Computed values

Calculations on La3Ga5ZrO14 (P321) with r²SCAN yield a pressure coefficient of the band gap dE_g/dP of 39.3 meV/GPa, a computed ∂Eg/∂(ln V) of -5.23 eV, a computed direct-gap volume deformation potential aV of -4.45 eV and a bulk modulus (K) of 133 GPa.